ωB97M-V//PBE0-D3(BJ) gives the gas-phase reaction Ru(MeCp)2 → Ru(MeCp) + MeCp (remark: not checked against measurements; unsure, as CCSD(T) disagrees) a bond dissociation enthalpy at 298 K of 570.1 kJ/mol, a Gibbs energy of reaction at 298 K and 1 bar of 501 kJ/mol, a Gibbs energy of reaction at 500 K and 1 bar of 453 kJ/mol and a Gibbs energy of reaction at 700 K and 1 bar of 406 kJ/mol.
CCSD(T)//PBE0-D3(BJ) gives the gas-phase reaction MnCp(CO)2(NCMe) → MnCp(CO)2 + MeCN (NCMe: acetonitrile) (remark: a ground state's spin is unsure) a bond dissociation enthalpy at 298 K of 141.6 kJ/mol.
PBE0-D3(BJ) predicts that the gas-phase reaction W(vinyl)F5 → WF5 + vinyl (remark: not checked against measurements) has a bond dissociation enthalpy at 298 K of 230.8 kJ/mol and a reaction entropy at 298 K and 1 bar of 188 J/(mol K).
ωB97M(2)//PBE0-D3(BJ) gives the gas-phase reaction Co(CF3)(CO)4 → Co(CF3)(CO)3 + CO (remark: this method missed its lab check; a ground state's spin is unsure) a bond dissociation enthalpy at 298 K of 181.2 kJ/mol.
ωB97M(2)//PBE0-D3(BJ) predicts that the gas-phase reaction BHCl2 → BCl2 + H (remark: not checked against measurements) has a bond dissociation enthalpy at 298 K of 440.5 kJ/mol.
CCSD(T)//PBE0-D3(BJ) predicts that the gas-phase reaction Zn(NH2)(NMe2) → Zn(NH2) + NMe2 (remark: not checked against measurements) has a bond dissociation enthalpy at 298 K of 310.4 kJ/mol.
ωB97M-V//PBE0-D3(BJ) predicts that the gas-phase reaction Ru(mmp)3 → Ru(mmp)2 + mmp (mmp: 1-methoxy-2-methyl-2-propoxo) (remark: not checked against measurements) has a bond dissociation enthalpy at 298 K of 300.5 kJ/mol, a Gibbs energy of reaction at 298 K and 1 bar of 230 kJ/mol, a Gibbs energy of reaction at 500 K and 1 bar of 182 kJ/mol and a Gibbs energy of reaction at 700 K and 1 bar of 135 kJ/mol.
CCSD(T)//PBE0-D3(BJ) predicts that the gas-phase reaction GaCl3(PH3) → GaCl3 + PH3 has a bond dissociation enthalpy at 298 K of 64.1 kJ/mol.
PBE0-D3(BJ) predicts that the gas-phase reaction TeMe(nPr) → TeMe + nPr (remark: spin-orbit coupling is treated only roughly) has a bond dissociation enthalpy at 298 K of 209.3 kJ/mol and a reaction entropy at 298 K and 1 bar of 170 J/(mol K).
PBE0-D3(BJ) gives the gas-phase reaction CrO2Et2 → CrO2Et + Et a bond dissociation enthalpy at 298 K of 172.4 kJ/mol and a reaction entropy at 298 K and 1 bar of 191 J/(mol K).
ωB97M-V//PBE0-D3(BJ) gives the gas-phase reaction Zr(CH2Ph)Cl3 → ZrCl3 + CH2Ph (remark: not checked against measurements) a bond dissociation enthalpy at 298 K of 261.1 kJ/mol, a Gibbs energy of reaction at 298 K and 1 bar of 209 kJ/mol, a Gibbs energy of reaction at 500 K and 1 bar of 171 kJ/mol and a Gibbs energy of reaction at 700 K and 1 bar of 134 kJ/mol.
CCSD(T)//PBE0-D3(BJ) predicts that the gas-phase reaction TeFCl → TeCl + F (remark: spin-orbit coupling is treated only roughly) has a bond dissociation enthalpy at 298 K of 336.4 kJ/mol.
ωB97M-V//PBE0-D3(BJ) predicts that the gas-phase reaction V(SMe)4 → V(SMe)3 + SMe (remark: not checked against measurements; unsure, as CCSD(T) disagrees) has a bond dissociation enthalpy at 298 K of 222.5 kJ/mol, a Gibbs energy of reaction at 298 K and 1 bar of 172 kJ/mol, a Gibbs energy of reaction at 500 K and 1 bar of 134 kJ/mol and a Gibbs energy of reaction at 700 K and 1 bar of 96 kJ/mol.
r2SCAN-D4//PBE0-D3(BJ) predicts that the gas-phase reaction SiMe3(hfac) → SiMe3 + hfac (hfac: hexafluoroacetylacetonato) (remark: not checked against measurements) has a bond dissociation enthalpy at 298 K of 422.3 kJ/mol.
ωB97M-V//PBE0-D3(BJ) predicts that the gas-phase reaction As(tBu)Cl2 → AsCl2 + tBu has a bond dissociation enthalpy at 298 K of 240.2 kJ/mol, a Gibbs energy of reaction at 298 K and 1 bar of 180 kJ/mol, a Gibbs energy of reaction at 500 K and 1 bar of 140 kJ/mol and a Gibbs energy of reaction at 700 K and 1 bar of 100 kJ/mol.
CCSD(T)//PBE0-D3(BJ) predicts that the gas-phase reaction Zr(OMe)4(NH3) → Zr(OMe)4 + NH3 (remark: not checked against measurements) has a bond dissociation enthalpy at 298 K of 53.6 kJ/mol.
ωB97M(2)//PBE0-D3(BJ) gives the gas-phase reaction SeFCl → SeCl + F a bond dissociation enthalpy at 298 K of 328.6 kJ/mol.
r2SCAN-D4//PBE0-D3(BJ) predicts that the gas-phase reaction Hf(NH2)2(NMe2)2 → Hf(NH2)2(NMe2) + NMe2 (remark: not checked against measurements) has a bond dissociation enthalpy at 298 K of 359.6 kJ/mol.
ωB97M(2)//PBE0-D3(BJ) predicts that the gas-phase reaction TaF3Cl2 → TaF3Cl + Cl has a bond dissociation enthalpy at 298 K of 405.4 kJ/mol.
ωB97M-V//PBE0-D3(BJ) gives the gas-phase reaction Ge(NHMe)4 → Ge(NHMe)3 + NHMe (remark: not checked against measurements) a bond dissociation enthalpy at 298 K of 333.4 kJ/mol, a Gibbs energy of reaction at 298 K and 1 bar of 277 kJ/mol, a Gibbs energy of reaction at 500 K and 1 bar of 237 kJ/mol and a Gibbs energy of reaction at 700 K and 1 bar of 198 kJ/mol.
CCSD(T)//PBE0-D3(BJ) gives the gas-phase reaction Ti(iPr)(OMe)3 → Ti(OMe)3 + iPr a bond dissociation enthalpy at 298 K of 221.5 kJ/mol.
r2SCAN-D4//PBE0-D3(BJ) gives the gas-phase reaction Zn(NiPr2)2 → Zn(NiPr2) + NiPr2 (remark: not checked against measurements) a bond dissociation enthalpy at 298 K of 286.7 kJ/mol.
r2SCAN-D4//PBE0-D3(BJ) predicts that the gas-phase reaction Ag(OtBu) → Ag + OtBu (remark: not checked against measurements) has a bond dissociation enthalpy at 298 K of 183.2 kJ/mol.
r2SCAN-D4//PBE0-D3(BJ) predicts that the gas-phase reaction BMe2Ph → BMe2 + Ph (remark: not checked against measurements) has a bond dissociation enthalpy at 298 K of 448.6 kJ/mol.
r2SCAN-D4//PBE0-D3(BJ) gives the gas-phase reaction Sb(SMe)3 → Sb(SMe)2 + SMe (remark: not checked against measurements) a bond dissociation enthalpy at 298 K of 228.7 kJ/mol.
ωB97M(2)//PBE0-D3(BJ) gives the gas-phase reaction InMe3(NCMe) → InMe3 + MeCN (NCMe: acetonitrile) (remark: this method missed its lab check) a bond dissociation enthalpy at 298 K of 43.6 kJ/mol.
ωB97M-V//PBE0-D3(BJ) gives the gas-phase reaction P(nPr)Cl2 → PCl2 + nPr a bond dissociation enthalpy at 298 K of 291.0 kJ/mol, a Gibbs energy of reaction at 298 K and 1 bar of 235 kJ/mol, a Gibbs energy of reaction at 500 K and 1 bar of 195 kJ/mol and a Gibbs energy of reaction at 700 K and 1 bar of 156 kJ/mol.
ωB97M(2)//PBE0-D3(BJ) gives the gas-phase reaction SiCl2(OH)2 → SiCl(OH)2 + Cl a bond dissociation enthalpy at 298 K of 481.4 kJ/mol.
ωB97M(2)//PBE0-D3(BJ) gives the gas-phase reaction GeCl3(NMe2) → GeCl3 + NMe2 (remark: not checked against measurements) a bond dissociation enthalpy at 298 K of 314.9 kJ/mol.
ωB97M(2)//PBE0-D3(BJ) predicts that the gas-phase reaction AlH2(tBu) → AlH2 + tBu (remark: not checked against measurements) has a bond dissociation enthalpy at 298 K of 293.2 kJ/mol.
PBE0-D3(BJ) gives the gas-phase reaction Ir(C5Me5)(cod) → Ir(cod) + C5Me5 (cod: 1,5-cyclooctadiene) (remark: not checked against measurements) a bond dissociation enthalpy at 298 K of 464.5 kJ/mol and a reaction entropy at 298 K and 1 bar of 235 J/(mol K).
CCSD(T)//PBE0-D3(BJ) gives the gas-phase reaction AlF3(NH3) → AlF3 + NH3 a bond dissociation enthalpy at 298 K of 162.9 kJ/mol.